WB26N27 [Cm] by r2SCAN meta-GGA -> elastic shear modulus 84 GPa, Young's modulus 205 GPa
wurtz-stannite Cu2MgSiSe4 by r2SCANh -> net magnetic moment μ 0.00 μB/atom
Y3In5 [Cmcm] by r2SCAN+rVV10 -> formation energy -0.63 eV atom⁻¹
antiperovskite Sc3InN [Pm-3m], (100) surface by r2SCAN meta-GGA -> r²SCAN adsorption energy of H2O -0.98 eV